Calculated properties

We ran r2SCAN with HSE06 band edges on F on O's site in Y3O4Br (Cmcm) (site 4c at 0 0.57 0.25, in the growth that favours it most) (remark: further charges may be stable) and found that its ΔEf(q = +1) with the Fermi energy at the VBM is -4.43 eV, its ΔEf(q = 0) with the Fermi energy at the VBM is 0.79 eV, its ΔEf(q = -1) with the Fermi energy at the VBM is 6.60 eV, its ΔEf(q = -2) with the Fermi energy at the VBM is 12.43 eV and its ΔEf(q = -3) with the Fermi energy at the VBM is 18.53 eV.
When the point defect Tb_La in LaSrSbTe (R3m, No. 160) (at the allowed chemical potentials that minimize its formation energy) is calculated with r2SCAN+rVV10 with HSE06 band edges, the ΔEf(q = 0) with the Fermi energy at the VBM is 0.20 eV.
When the point defect La_Ba in Al3Ba3As5 (R-3c, No. 167) (Wyckoff position 6a at (0, 0, 0.25), chemical potentials most favourable to the defect) is calculated with r2SCAN+rVV10 with HSE06 band edges, the ΔEf(q = +1) with the Fermi energy at the VBM is -0.41 eV.
We ran r2SCAN with HSE06 band edges on the point defect Y_Ba in Ba2Ge (Pnma, No. 62) (4c site at fractional coordinates (0.15, 0.25, 0.58), growth optimized for forming this defect) (remark: further charges may be stable) and found that its ΔEf(q = +1) with the Fermi energy at the VBM is -0.15 eV and its ΔEf(q = 0) with the Fermi energy at the VBM is 0.15 eV.